First-principles data

formula; theory; remark; substitutional aluminum energy relative to the most stable aluminum state there [eV]; excess energy of the Al_Mo–V_Mo defect complex over the most favorable Al state there [eV]; energy of the Al interstitial/interstitialcy relative to the lowest-energy Al configuration there [eV]
Al diffusion along the Σ11 (113)[1-10] symmetric tilt grain boundary in bcc Mo; DFT (PBEsol); the same calculation in r2SCAN missed its lab check; 0.00; 1.24; 0.97